- Zr34Mo2O37 (Amm2), (010) surface: r²SCAN surface energy γ 1.9 J/m^2
- ZnPdF6 (R-3): r2SCAN+rVV10 volumetric mass density 5.08 g/cc, energy relative to competing phases -80 meV/atom, crystal binding energy relative to isolated atoms 3.36 eV per atom [expt.: density = 4.9 g/cm³ (LiSbF6 type, X-ray)]
- YCuO3 (Pbcm): r2SCAN+U volume per atom 12 Å³/atom
- ZrGeSb (P4/nmm): r²SCAN volume per atom 21 Å³/atom